Simulation summary

With r²SCAN on HSE06 geometries, we obtain for Au on Al's site in wurtzite AlN (P63mc) (charge 0, spin 1, about C1 symmetry, nucleus: Al with 4 N at 1.87 to 1.89 Å, 3.22 Å from the atom with the most spin) (remark: the isotropic part lacks core polarization) an isotropic ²⁷Al HFCC of -7.31 MHz and a ²⁷Al dipolar hyperfine coupling b (A∥ = a_iso + 2b) of 0.29 MHz.

Calculations on Ir on Al's site in alpha-Al2O3 (R-3c) (charge +1, spin 1/2, about C3 symmetry, nucleus: Al with 6 O at 1.81 to 2.07 Å, 2.72 Å from the atom with the most spin) with HSE06 (remark: the isotropic part lacks core polarization) yield an isotropic ²⁷Al HFCC of 4.88 MHz and a ²⁷Al dipolar hyperfine coupling b (A∥ = a_iso + 2b) of 1.12 MHz.